Calculated properties

With PBE0-D3(BJ), we obtain for the gas-phase reaction CH3I → CH2I + H a C-L bond length in the reactant (L = leaving ligand, bound through H) of 1.085 Å, a total Wiberg-Mayer bond order to the dissociating ligand of 0.94, a relaxed force constant (1/compliance constant) of the scissile bond of 551 N/m, a Bader charge of the leaving ligand in the reactant of 0.05 e and a D_e to unrelaxed fragments of 465 kJ mol⁻¹.